Simulation summary

Sn(100) on NaF(001) (rock salt structure)
functional: r²SCAN+rVV10 with HSE06 band edges
n-type Schottky barrier: 4.10 eV

rhombohedral Bi2Te3(0001)/cubic SrTiO3(110) interface
functional: r²SCAN+rVV10
work of separation W_sep: 0.32 J/m^2
minimum interfacial distance: 3.20 Å
interfacial dipole shift: 0.04 eV

MoNi4/diamond(111) metal-semiconductor junction
functional: DFT-r2SCAN
specific interfacial energy: 3.23 J/m^2

Sr-terminated SrHfO3(010) (orthorhombic perovskite structure)/Mo(110) interface
functional: r²SCAN+rVV10 with HSE06 band edges
n-type Schottky barrier: 1.72 eV

CrB-type NiB(010)/InSe(0001) (P63/mmc) interface
functional: r²SCAN+rVV10
minimum interfacial distance: 2.59 Å
interfacial dipole shift: 0.58 eV

a-Zr0.8Dy0.2O1.9/GaN interface
functional: DFT-r2SCAN
remark: a learned potential made the glass
density ρ of the insulating film: 6.002 g/cm^3
electronic dielectric constant of the gate insulator: 4.476

cubic RuAl(100)/rhombohedral AgInO2(01-12)
functional: r²SCAN+rVV10 with HSE06 band edges
remark: this method failed a lab check: a barrier's change between two metals on one substrate
n-type Schottky barrier: 0.04 eV
p-type Schottky barrier: 1.58 eV

Ti-terminated Ti2GaC(0001) (211 MAX structure)/TiN(001) interface
functional: r²SCAN+rVV10
work of separation W_sep: 2.95 J/m^2
work of adhesion (limited to the metal's work of cohesion): 2.95 J/m^2
Young–Dupré contact angle: 49 deg
interface distance d_int: 2.11 Å